Calculated properties

With r²SCAN on r²SCAN+rVV10 geometries, we obtain for an isolated slab with 6 metal-atom layers built from bulk P42/nmc HfO₂ in the (110) orientation (indexed in a 3.6 × 3.6 × 5.2 Å basis, double-sided H₂O adsorption, 3 per side per 26 Å² cell) (remark: not checked against measurements; some molecules are loosely bound and turn easily; sensitive to the arrangement of H) an absolute value of the vacuum-level discontinuity across the film of 0.01 eV.